Calculated properties

Pd2CaSi2 (P4/nmm)
functional: r²SCAN
calculated energy band gap: 0.00 eV

K2LaPrO4 (P2/m)
functional: r²SCAN
remark: 4f levels left out
calculated energy band gap: 4.00 eV

Ba2GaSbAs (P21/m)
functional: HSE06
calculated energy band gap: 0.00 eV

ZrMnBr6 (P-31c)
functional: HSE06
calculated energy band gap: 3.38 eV